formula  symmetry  method  result
hexagonal Sc3AuAl3Si2  No. 189  DFT-r2SCAN  Sc 3d orbital occupancy per atom 2.0; centre of gravity of the occupied Sc 3d states with respect to the Fermi energy -2.37 eV; Au 5d orbital occupancy per atom 9.5; centre of gravity of the occupied Au 5d states with respect to the Fermi energy -6.71 eV; Al 3p orbital occupancy per atom 2.4; centre of gravity of the occupied Al 3p states with respect to the Fermi energy -4.35 eV
trigonal K2Ga4O7  No. 162  DFT-HSE06  calculated bandgap energy 4.89 eV
V3S  P42/nbc  DFT-r2SCAN  shortest V–S bond length 2.35 angstrom
orthorhombic KPuTeCl2  No. 63  DFT-HSE06  calculated bandgap energy 1.11 eV